Calculated properties

low-density amorphous InGaZnO4 (4.75 g/cm³), O atom (bonded to 2 In, 1 Ga and 1 Zn; 2.94 Å from the defect) at an O vacancy (charge 0; the missing O was bonded to 2 In and 1 Zn; nearest metals In at 1.8 Å, Zn at 2.2 Å, In at 2.5 Å, Ga at 3.3 Å and In at 3.6 Å); r2SCAN (remark: not checked against measurements; a learned potential made the glass; includes a lasting rearrangement of the glass; with the core hole its sign may differ); initial-state O 1s binding-energy shift (relative to its element's mean in the defect-free film) 0.35 eV; initial-state O 1s binding-energy shift (relative to the same atom without the defect) 0.46 eV